First-principles data

Crystal & Space group & System & Functional & Result \\
\hline
titanium vanadium silicide (TiVSi) & P4/nmm, tetragonal & - & PBEsol+DMFT & largest paramagnetic-state d-shell local moment at long times 0.145 Bohr magnetons; largest unscreened (instantaneous) d-shell local moment 1.832 Bohr magnetons; quasiparticle mass renormalization 1.217 \\
C15 ZrCo2 & Fd-3m & - & PBEsol+DMFT & largest paramagnetic-state d-shell local moment at long times 0.231 Bohr magnetons; largest unscreened (instantaneous) d-shell local moment 1.479 Bohr magnetons; quasiparticle mass renormalization 1.410 \\
PtNi2Co3 intermetallic & P4/mmm, tetragonal & - & PBEsol+DMFT & largest paramagnetic-state d-shell local moment at long times 1.393 Bohr magnetons; largest unscreened (instantaneous) d-shell local moment 1.801 Bohr magnetons; quasiparticle mass renormalization 3.168 \\
Pd3S3Se2W & Cm, monoclinic & - & PBEsol+DMFT & largest paramagnetic-state d-shell local moment at long times 0.053 Bohr magnetons; largest unscreened (instantaneous) d-shell local moment 0.892 Bohr magnetons; quasiparticle mass renormalization 1.031 \\
MnCo5Pt2 intermetallic & I4/mmm, tetragonal & - & PBEsol+DMFT & largest paramagnetic-state d-shell local moment at long times 3.314 Bohr magnetons; largest unscreened (instantaneous) d-shell local moment 3.540 Bohr magnetons \\
WV2C2 & R-3m & - & PBEsol+DMFT & largest paramagnetic-state d-shell local moment at long times 0.203 Bohr magnetons; largest unscreened (instantaneous) d-shell local moment 1.790 Bohr magnetons; quasiparticle mass renormalization 1.211 \\
barium nickel lead oxide (BaNi2Pb2O7) & I4/mmm, tetragonal & in the unit cell of BaNi2Sn2O7 & PBEsol+DMFT & largest paramagnetic-state d-shell local moment at long times 1.875 Bohr magnetons; largest unscreened (instantaneous) d-shell local moment 1.909 Bohr magnetons \\
barium manganese gallium germanide (BaMnGa2Ge) & P4/mmm, tetragonal & +2.4% biaxial strain parallel to (100), zero out-of-plane strain & PBEsol+DMFT & largest paramagnetic-state d-shell local moment at long times 0.514 Bohr magnetons; largest unscreened (instantaneous) d-shell local moment 2.074 Bohr magnetons; quasiparticle mass renormalization 1.381 \\
potassium sodium niobium selenide (K2NaNbSe4) & I-42m, tetragonal & - & PBEsol+DMFT & largest paramagnetic-state d-shell local moment at long times 0.063 Bohr magnetons; largest unscreened (instantaneous) d-shell local moment 1.661 Bohr magnetons \\
nickel arsenide (NiAs2) & C2/c, monoclinic & in the unit cell of PdAs2 & PBEsol+DMFT & largest paramagnetic-state d-shell local moment at long times 0.184 Bohr magnetons; largest unscreened (instantaneous) d-shell local moment 0.991 Bohr magnetons; quasiparticle mass renormalization 1.556 \\
RuIr3O8 & R-3 & - & PBEsol+DMFT & largest paramagnetic-state d-shell local moment at long times 0.401 Bohr magnetons; largest unscreened (instantaneous) d-shell local moment 1.506 Bohr magnetons; quasiparticle mass renormalization 1.122 \\
GeNiO3 & R-3, rhombohedral & - & PBEsol+DMFT & largest paramagnetic-state d-shell local moment at long times 1.883 Bohr magnetons; largest unscreened (instantaneous) d-shell local moment 1.915 Bohr magnetons \\
delafossite PdCoO2 & R-3m & - & PBEsol+DMFT & largest paramagnetic-state d-shell local moment at long times 0.060 Bohr magnetons; largest unscreened (instantaneous) d-shell local moment 1.033 Bohr magnetons; quasiparticle mass renormalization 1.221 \\
zinc nickel phosphide (ZnNiP) & P4/nmm, tetragonal & - & PBEsol+DMFT & largest paramagnetic-state d-shell local moment at long times 0.043 Bohr magnetons; largest unscreened (instantaneous) d-shell local moment 0.957 Bohr magnetons; quasiparticle mass renormalization 1.175 \\
B2 CoFe & Pm-3m & -1% biaxial strain in the (111) plane & PBEsol+DMFT & largest paramagnetic-state d-shell local moment at long times 2.373 Bohr magnetons; largest unscreened (instantaneous) d-shell local moment 2.654 Bohr magnetons \\
cobalt boride (CoB) & P63/mmc, hexagonal & - & PBEsol+DMFT & largest paramagnetic-state d-shell local moment at long times 0.050 Bohr magnetons; largest unscreened (instantaneous) d-shell local moment 1.398 Bohr magnetons; quasiparticle mass renormalization 1.222 \\